First-principles data

- TiGeO4 [P21/c], cell parameters taken from SnGeO4: DFT-PBE nearest-neighbor distance averaged over all atoms 1.973 Å, mean Ti-site bond distance (CN = 6) 2.026 Å
- IrTe2 [C2/m], +2% biaxial (001) strain at constant perpendicular cell length: DFT-r2SCAN nearest-neighbor distance averaged over all atoms 2.677 Å, shortest Te–X distance (X in the first shell) 2.659 Å, longest Te bond length in the first coordination shell 3.010 Å
- ZrHf2Se3Te3 [P3m1], +1% biaxial (0001) strain at constant perpendicular cell length: PBE+D3(BJ) nearest-neighbor distance averaged over all atoms 2.748 Å, shortest Te–X distance (X in the first shell) 2.890 Å, longest Te bond length in the first coordination shell 2.909 Å
- Pb3Ge13 [P3m1], +1.5% shear deformation between [1-100] and [0001]: DFT-PBE nearest-neighbor distance averaged over all atoms 2.550 Å, shortest Ge–X distance (X in the first shell) 2.475 Å, longest Ge bond length in the first coordination shell 2.807 Å